DFT results

ordered GeSe$_{0.25}$S$_{0.75}$ (space group P-1, No. 2), substitutional carbon on the sulfur site, chemically ordered alloy, 2i site, 3 Ge neighbors, mean bond length 2.43 Å
functional: r2SCAN+rVV10
distance from the C atom to its nearest neighbour, Ge (charge 0): 1.84 Å
displacement of the C atom from the lattice site (charge 0): 0.54 Å
distance from the C atom to its nearest neighbour, Ge (charge -1): 2.02 Å
displacement of the C atom from the lattice site (charge -1): 0.29 Å
distance from the C atom to its nearest neighbour, Ge (charge -2): 2.04 Å
displacement of the C atom from the lattice site (charge -2): 0.28 Å